First-principles data

| Compound | Space group | System | Method | Remark | Result |
|---|---|---|---|---|---|
| alpha-GaN | - | F–Ge complex (FN–GeGa) | HSE06 | - | (3+/+) thermodynamic transition level above the valence band edge 1.46 eV; (3+/+) thermodynamic transition level below the conduction band edge 1.74 eV |
| tetragonal Ag2GaBS4(101) | #82 | outermost layer Ag, subsurface S, from the bulk band edges | r2SCAN | - | ionization potential 5.53 eV |
| rock-salt InSe | - | - | r2SCAN | - | shortest In–Se bond length 2.93 Å |
| hexagonal BaTaSe3(11-20) | #194 | outermost layer Se, subsurface BaTaSe | r2SCAN+rVV10 | - | γ_surf 0.43 J m⁻² |
| Nb0.25Gd0.75B2 | P6/mmm | random alloy | r2SCAN | - | atomic volume 11.5 Å3/atom |
| coesite (SiO2) | - | As on the Si site (AsSi), site 8f at 0.22 0.41 0.46, in the growth that favours it most | r2SCAN with HSE06 band edges | - | defect formation energy at mid-gap 1.75 eV |
| orthorhombic ScNbO4 | #30 | Sc vacancy (VSc) | HSE06 | - | (2+/0) thermodynamic transition level above the valence band edge 1.27 eV; (2+/0) thermodynamic transition level below the conduction band edge 3.65 eV |
| cubic Laves phase EuPt2(100) | - | outermost layer a half layer of Eu, subsurface 2 Pt | r2SCAN | - | out-of-plane displacement of outer europium atoms (positive away from the slab centre) -0.08 Å |
| rhombohedral Mg4PdAu3(01-18) | #166 | outermost layer Mg4PdAu3, subsurface Mg4PdAu3 | r2SCAN | - | γ_surf 1.00 J m⁻² |
| chalcopyrite ZnGeAs2 | - | antisite As on the Ge sublattice (AsGe), in the growth that favours it most | r2SCAN with HSE06 band edges | - | defect formation energy at mid-gap 0.79 eV |
| tetragonal La9AlSn2(001) | #123 | outermost layer LaSn, subsurface 2 La and LaAl | r2SCAN | - | WF 2.61 eV |
| orthorhombic CuAsS2 | #62 | - | r2SCAN+rVV10 | - | ΔE_f -0.23 eV/atom |
| monoclinic Ag2Al2Se3S | #5 | Si on the Al site (SiAl) | DD-RSH-CAM | - | (+/−) thermodynamic transition level above the valence band edge 2.78 eV; (+/−) thermodynamic transition level below the conduction band edge 0.34 eV |
| monoclinic MgZn2Se3 | #9 | Li on the Zn site (LiZn), site 4a at 0.0 0.25 0.5, in the growth that favours it most | r2SCAN with HSE06 band edges | further charges may be stable | defect formation energy at mid-gap 0.08 eV |
| orthorhombic ScPtP(100) | #62 | outermost layer Sc, subsurface Pt | r2SCAN | - | WF 2.53 eV |
| La0.875Sc0.125VO4 | I41/amd | random alloy | HSE06 | - | computed E_g 4.48 eV |